Simulation summary

rev-vdW-DF2 predicts that CH2 on Ru(0001) with 6.9 preadsorbed CH3 per nm² (1.02 nm² cell) has a net charge of the adsorbed species by Bader analysis of -0.45 e, an adsorbate-induced work function change of 0.01 eV and a top harmonic vibrational frequency of the adsorbed species of 2898 cm⁻¹.